Ca3Ga3N5 (P-1, no. 2); r²SCAN; energy of formation -0.84 eV/atom